First-principles data

A Si atom (bonded to 3 O at 1.62 to 1.64 Å and 1 Si at 2.43 Å; 5.8 Å from the defect's centre; 1.4 Å into the amorphous SiO2 from the interface) at a regular Si-Si bond with added H (charge +1; 1.1 Å into the Si from the interface) in a stack of Si(001)–SiO2 interface model 3 was studied in PBEsol ΔSCF on HSE06 geometries (remark: atoms' shifts narrowly missed their lab check; one small model of the interface; the named bond stays whole, and another breaks; the frozen core made Si's shifts 12% too large in test molecules), where its Si 2p chemical shift relative to the same atom in the absence of the defect equals 0.16 eV, its initial-state Si 2p binding energy shift relative to the same atom in the defect-free structure equals 0.21 eV and its Si 2p chemical shift due to final-state effects, relative to the same atom in the defect-free system equals -0.05 eV. A Si atom (bonded to 4 N at 1.62 to 2.03 Å; 0.0 Å from the defect's centre; 6.4 Å into the amorphous Si3N4 from the interface) at a Si dangling bond (backed by three N) (charge +1; 6.4 Å into the amorphous Si3N4 from the interface) in a stack of SiO2 on Si3N4 (model 2) was studied in PBEsol ΔSCF on HSE06 geometries (remark: atoms' shifts narrowly missed their lab check; one small model of the interface; the frozen core made Si's shifts 12% too large in test molecules), where its Si 2p XPS peak shift toward higher binding energy from the average position inside the amorphous Si3N4 before the defect is introduced equals 0.90 eV, its silicon 2p chemical shift excluding final-state screening, referred to the average photoemission line inside the amorphous Si3N4 film without the defect equals 0.88 eV and its Si 2p final-state shift, referenced to the mean peak position in the interior of the pristine amorphous Si3N4 equals 0.02 eV. Within r²SCAN ΔSCF on HSE06 geometries, a Si atom (bonded to 3 C at 2.00 to 2.02 Å; 0.0 Å from the defect's centre; 0.5 Å into the 4H-SiC from the interface at the Si face (0001) of 4H-SiC) at a Si dangling bond (backed by three C) (charge -1; 0.5 Å into the 4H-SiC from the interface at the Si face (0001) of 4H-SiC) in a stack of nitrided SiO2 on the polar faces of 4H-SiC (remark: atoms' shifts narrowly missed their lab check; one small model of the interface; the frozen core made Si's shifts 12% too large in test molecules) is found to have a Si 2p chemical shift relative to the same atom in the absence of the defect of -2.11 eV. Within PBEsol ΔSCF on HSE06 geometries, a Si atom (bonded to 4 O at 1.59 to 1.63 Å; 3.3 Å from the defect's centre; 1.4 Å into the amorphous SiO2 from the interface) at Ti on Hf's site (charge -1; spin moment 1 μB; at the interface) in a stack of amorphous HfO2 on amorphous SiO2 (remark: atoms' shifts narrowly missed their lab check; one small model of the interface; the mean of any spin-split line; includes a wider rearrangement of the stack; the frozen core made Si's shifts 12% too large in test molecules) is found to have a Si 2p chemical shift relative to the same atom in the absence of the defect of -0.14 eV. Within PBEsol ΔSCF on r²SCAN geometries, N on a lattice site adjacent to a C interstitial in Si (charge -1, atom: Si with 1 N at 1.76 Å, 1 C at 1.94 Å and 2 Si at 2.38 to 2.65 Å, 1.8 Å from the defect) (remark: such values missed their lab check; one k-point can split like atoms by about 0.3 eV; the frozen core may make Si's shifts 10 to 20% too large) is found to have a Si 2p core-level shift relative to the perfect crystal of -0.10 eV. Within PBEsol ΔSCF on r²SCAN geometries, interstitial O in 4H-SiC [P63mc] (4H polytype, charge 0, on the C site with 4 Si at 1.88 to 1.90 Å, atom: Si with 1 O at 1.59 Å and 3 C at 1.84 to 1.86 Å, 1.6 Å from the defect) (remark: such values missed their lab check; the frozen core may make Si's shifts 10 to 20% too large) is found to have a silicon 2p core-electron binding energy minus its value at the same site in the defect-free lattice of 0.19 eV and a Si 2p core-level binding energy shift relative to the average over Si sites in the perfect crystal of 0.21 eV. Within PBEsol ΔSCF on HSE06 geometries, a Si atom (bonded to 4 O at 1.60 to 1.63 Å; 2.5 Å into the amorphous SiO2 from the SiO2/Hf0.5Zr0.5O2 interface nearest the channel's upper face) in a stack of film of Hf0.5Zr0.5O2 on SiO2-covered Si(001) (remark: atoms' shifts narrowly missed their lab check; one small model of the interface; the frozen core made Si's shifts 12% too large in test molecules; includes this model's interface dipole) is found to have a Si 2p binding energy shift relative to the average inside the Si layer of 3.31 eV, an initial-state (IS) term of the Si 2p core-level shift (CLS) with the mean line inside the Si taken as zero of 1.25 eV and a final-state screening component of the Si 2p XPS shift from the mean line in the bulk-like region of the Si of 2.06 eV. Within r²SCAN ΔSCF on HSE06 geometries, a Si atom (bonded to 2 O at 1.62 to 1.68 Å and 2 Si at 2.37 to 2.40 Å; 0.4 Å into the Si from the interface) in a stack of HfSiO4-on-silicon system with (001) substrate orientation (remark: atoms' shifts narrowly missed their lab check; one small model of the interface; the frozen core made Si's shifts 12% too large in test molecules) is found to have a Si 2p binding energy shift relative to the average inside the Si layer of 1.68 eV. Al on Si's site next to a vacancy of N in beta-Si3N4 [P63/m] (charge +2, on the N site with 3 Si at 1.73 Å, atom: Si with 3 N at 1.66 Å, 2.4 Å from the defect) was studied in HSE06 ΔSCF on r²SCAN geometries (remark: such values missed their lab check; the frozen core may make Si's shifts 10 to 20% too large), where its Si 2p core-level shift relative to the perfect crystal equals 1.87 eV.